Relaxed structures from a DFT study of these cases:
- atomic N on the Si-terminated PtSi(011) surface; axes b < a < c, 1.3 N atoms/nm²
- subsurface interstitial N under the Si-terminated PtSi(011) surface; axes b < a < c, 1.3 N atoms/nm²
- inward diffusion of N at the Si-terminated PtSi(011) surface; axes b < a < c, 1.3 N atoms/nm²
- outward diffusion of N at the Si-terminated PtSi(011) surface; axes b < a < c, 1.3 N atoms/nm²
- the transition state for diffusion of N into the Si-terminated PtSi(011) surface; axes b < a < c, 1.3 N atoms/nm²

They can include metastable forms, forms that only their symmetry keeps from distorting, and reference structures, such as a clean host or a free molecule. Many lattices were held, and may come from another functional. Learned potentials proposed many of the starting structures, and made any amorphous part.

A slab (1 N, 32 Pt and 32 Si atoms), relaxed in rev-vdW-DF2 with the first 20 atoms held:
65
Lattice="8.9815 0 0 -1.863 8.7861 0 0 0 24.9" pbc="T T F"
Si 0.197 2.176 5.5
Si 5.962 3.749 5.5
Si 3.756 6.569 5.5
Si 0.54 8.143 5.5
Pt 2.426 1.629 6.359
Pt 6.959 1.682 6.359
Pt 5.985 6.022 6.359
Pt 1.537 6.075 6.359
Pt -0.69 4.241 6.709
Pt 3.758 4.189 6.709
Pt -1.664 8.582 6.709
Pt 2.869 8.634 6.709
Si 4.755 2.121 7.567
Si 1.539 3.695 7.567
Si -0.667 6.514 7.567
Si 5.098 8.088 7.567
Si 1.659 0.991 8.597
Si 7.425 2.565 8.597
Si 5.218 5.384 8.597
Si 2.002 6.958 8.597
Pt 3.852 0.464 9.507
Pt 8.407 0.51 9.501
Pt 2.967 4.915 9.512
Pt 7.412 4.841 9.559
Pt 5.164 3.048 9.754
Pt 0.742 3.079 9.833
Pt -0.241 7.411 9.821
Pt 4.269 7.477 9.776
Si 6.173 0.962 10.601
Si 2.971 2.551 10.657
Si 0.742 5.343 10.705
Si 6.514 6.958 10.654
Si -0.09 1.43 11.715
Si 6.611 4.134 11.724
Si 3.445 5.832 11.723
Si 1.238 8.642 11.726
Pt 4.405 3.751 12.608
Pt 3.418 8.171 12.619
Pt -0.954 8.22 12.698
Pt 6.673 1.852 12.761
Pt 0.074 3.548 12.784
Pt 5.567 6.436 12.813
Pt 2.283 1.882 12.888
N 7.432 4.977 12.936
Pt 1.327 6.316 12.877
Si 4.496 1.469 13.773
Si 2.213 4.19 13.792
Si 5.76 8.608 13.77
Si -0.871 6.154 13.939
Si 4.891 4.762 14.916
Si 1.316 0.347 15.008
Si 8.107 3.162 15.048
Si 2.657 7.541 14.959
Pt 5.822 2.626 15.634
Pt 1.422 2.68 15.71
Pt 4.941 7.079 15.651
Pt 0.414 7.019 15.824
Pt 3.588 0.861 15.874
Pt 8.041 0.855 15.874
Pt 2.643 5.241 15.877
Pt 7.133 5.28 15.952
Si 5.814 0.324 16.805
Si 3.642 3.177 16.826
Si 0.411 4.703 16.876
Si 7.128 7.57 16.904
